{"formula": "unsupported 8-cation-layer (011) slab cleaved from ferroelectric o-ZrO₂ (Pca21)", "case": "polar axis c, with 3 H2O taken up on each face and 1 × (H⁺ taken off on the positive face and H⁺ added on the negative face) per 38 Å² cell", "xc": "r²SCAN+rVV10", "remark": "not checked against measurements", "mean bond length in cation plane 7 from the P+ surface [Å]": 2.148, "mean bond length in cation plane 8 from the P+ surface [Å]": 2.127}
{"formula": "unsupported 8-cation-layer (011) slab cleaved from ferroelectric o-Hf₀.₅Zr₀.₅O₂ (Pca21)", "case": "polar axis c, Hf and Zr in alternate planes, with 3 HCl taken up on each face per 37 Å² cell", "xc": "r²SCAN+rVV10", "remark": "not checked against measurements; it may have no barrier to the lower form; only metastable", "mean bond length in cation plane 7 from the P+ surface [Å]": 2.118, "mean bond length in cation plane 8 from the P+ surface [Å]": 2.219}